DFT results

PET-MAD-S 1.6 (machine-learned potential) run on orthorhombic AlN3Sc2 in Immm, -0.5% [001] uniaxial strain finished: energy relative to the unstrained cell = 0.347 meV/atom, uniaxial stress, positive in tension = -2.207 GPa
PBE run on monoclinic Ir2NiPtSi4 in Pm, +3% [001] uniaxial strain finished: longest distance from Pt to its first shell of neighbours = 3.031 Å, mean transverse strain = -0.996 %